First-principles data

| Compound | Symmetry | System | Theory | Result |
|---|---|---|---|---|
| NiPtCu8 | P4/m | -0.8% biaxial strain in the (001) plane | PBEsol | energy relative to the unstrained cell 0.682 meV/atom; mean in-plane stress, positive in tension -1.308 GPa |
| Ba2In2O5 | Ima2 | -1.2% uniaxial strain along [100] | r²SCAN | energy relative to the unstrained cell 0.686 meV/atom; uniaxial stress, positive in tension -1.085 GPa |
| CdHgZn$_{2}$Te$_{4}$ | Cm, no. 8 | +1% uniaxial strain along [100] | LDA | energy relative to the unstrained cell 0.625 meV/atom; uniaxial stress, positive in tension 0.655 GPa |
| wurtzite CdSe | - | -1.5% uniaxial strain along [11-20] | PET-MAD-S 1.6 (machine-learned potential) | energy relative to the unstrained cell 0.983 meV/atom; uniaxial stress, positive in tension -0.684 GPa |
| Sn$_{2}$Ge$_{2}$SSe$_{3}$ | R3m, no. 160 | +0.75% uniaxial strain along [11-20] | r²SCAN | energy relative to the unstrained cell 0.209 meV/atom; uniaxial stress, positive in tension 0.352 GPa |
| delafossite YCuO2 | R-3m | +3% shear strain between [11-20] and [1-100] | r²SCAN | energy relative to the unstrained cell 2.660 meV/atom; shear stress 1.849 GPa |
| Ga2AlTe3 | C2/m | +1.2% uniaxial strain along [010] | rVV10 | energy relative to the unstrained cell 0.741 meV/atom; uniaxial stress, positive in tension 0.619 GPa |
| InAl3N4 | Amm2 | +1.5% biaxial strain in the (001) plane | PET-OMAD-S (machine-learned potential) | energy relative to the unstrained cell 3.429 meV/atom; mean in-plane stress, positive in tension 3.099 GPa |
| Sr$_{4}$As$_{2}$ClBr | P2/m, no. 10 | +1% biaxial strain in the (100) plane | rev-vdW-DF2 | energy relative to the unstrained cell 1.259 meV/atom; mean in-plane stress, positive in tension 0.623 GPa |
| GaAl3As4 | P-43m | +1.5% biaxial strain in the (001) plane | GFN1-xTB (tight binding) | energy relative to the unstrained cell 2.360 meV/atom; mean in-plane stress, positive in tension 1.109 GPa |
| ZnTe | F$\bar{4}$3m, no. 216 | -1% biaxial strain in the (001) plane | PET-MAD-S 1.6 (machine-learned potential) | energy relative to the unstrained cell 1.226 meV/atom; mean in-plane stress, positive in tension -0.677 GPa |
| Cd$_{4}$SSe$_{2}$Te | R3m, no. 160 | +2% biaxial strain in the (10-10) plane | r2SCAN+SOC | energy relative to the unstrained cell 5.073 meV/atom; mean in-plane stress, positive in tension 1.379 GPa |
| AgZnPO$_{4}$ | I$\bar{4}$, no. 82 | +0.8% biaxial strain in the (001) plane | r2SCAN+D3(BJ) | energy relative to the unstrained cell 0.260 meV/atom; mean in-plane stress, positive in tension 0.379 GPa |
| RbCaSbI$_{6}$ | P312, no. 149 | +1.5% biaxial strain in the (0001) plane, other dimensions held | SG4 | energy relative to the unstrained cell 1.491 meV/atom; mean in-plane stress, positive in tension 0.332 GPa |
| BaSrCu$_{2}$S$_{2}$F$_{2}$ | P4mm, no. 99 | +1.2% shear strain between [110] and [001] | BEEF-vdW | energy relative to the unstrained cell 0.260 meV/atom; shear stress 0.373 GPa |
| B4 ZnO | - | -1% uniaxial strain along [11-20] | PET-OMat-S (machine-learned potential) | energy relative to the unstrained cell 0.426 meV/atom; uniaxial stress, positive in tension -1.161 GPa |